| Compound | Symmetry | System | Functional | Remark | Energy of substitution [eV] |
|---|---|---|---|---|---|
| W4Ge3Si5 | Amm2 | Al substituting for Ge (site 2 of 3), 1 in 6 | PET-OMat-S (machine-learned potential) | - | -0.57 |
| tetragonal AgCuIn2Te4 | #82 | Cd_{In} (site 1 of 2), 1 out of 8 | PBE | - | 0.15 |
| Ge6SiC | P3m1 | P substituting for Ge (site 5 of 6), 1 in 24 | PBE | - | -0.03 |
| monoclinic Ta4As3P | #5 | Si_{As} (site 2 of 2), 1 out of 12 | PBE | doubtful | 0.70 |
| monoclinic Ti2GeSi3 | #3 | Bi_{Ge} (site 1 of 2), 1 out of 6 | r²SCAN+SOC | doubtful: it includes the strain energy of another functional's geometry | 2.10 |
| tetragonal In3GaP2As2 | #115 | Si_{Ga}, 1 out of 4 | PBE | - | 1.14 |
| LiFeP | P4/nmm | Cu substituting for Fe, 1 in 8 | PET-OMat-S (machine-learned potential) | - | 0.94 |
| CsCl-type RuSi | #221 | Sn_{Si}, 1 out of 16 | PET-OMAD-S (machine-learned potential) | - | 2.11 |
| rock salt ZnO | - | F_{O}, 1 out of 16 | SevenNet-0 (machine-learned potential) | - | 0.30 |
| rhombohedral Sc3InN4 | #166 | Pb_{In}, 1 out of 4 | LDA | doubtful: it includes the strain energy of another functional's geometry | 2.13 |
| orthorhombic LiC | #71 | Ga_{C}, 1 out of 16 | MACE-MPA-0+D3(BJ) (machine-learned potential) | - | 2.99 |
| WC-type NbN | P-6m2 | Hf substituting for Nb, 1 in 18 | PBE | - | -0.33 |